DFT results

crystal & system & method & remark & segregation energy from an interstitial site in bulk Rh (negative if bound) (most stable site) [eV] \\
\hline
nitrogen impurity at the CSL Σ5 (210)[001] symmetric tilt boundary in fcc rhodium & one solute atom per 0.81 nm² & r²SCAN & this method missed its lab check & -1.19 \\
C at the Rh(111)/TiN(111) coincidence interface with Ti-terminated TiN & one solute atom per 1.00 nm², matched at 16:13 surface cells, rotated by 13.9°, TiN strained by -0.4% and -0.4% & r²SCAN & not checked against measurements; an idealized interface, with no sites tried inside the TiN & -0.79 \\
H at the coherent interface of Rh(111) with Ru(0001) & one solute atom per 0.75 nm², matched at 1:1 surface cells, rotated by 0°, Ru strained by -0.6% and -0.6% & r²SCAN & not checked against measurements; an idealized interface, with no sites tried inside the Ru & -0.05 \\